r2SCAN+rVV10+SOC predicts that Ti3C2N (I4/mmm) (on the lattice of Zr3C2N) has a mean density of states in a window of roughly ±0.2 eV centred on EF of 0.346 states/eV per atom.